Simulation summary

r²SCAN gives Cd<sub>4</sub>HgSe<sub>5</sub> (I-4m2) a cell volume per atom of 29.1 Å^3/atom. EAM (force field) predicts that AgCo<sub>2</sub>Ti (P-6m2) has a minimum optical phonon frequency ω<sub>min</sub> at the Γ point (imaginary modes negative) of 76.23 cm⁻¹.